{"compound": "MoSSe", "space_group": "R3m, rhombohedral", "system": "sheet, 2 monolayers", "method": "optB88-vdW", "cleaving energy [J m-2]": 0.42}
{"compound": "C5Hf3NbV", "system": "(010) film, around 9 Å in thickness, indices relative to the ordered structure's axes, outermost Nb exchanged for Ti", "method": "r²SCAN", "work function φ [eV]": 3.92}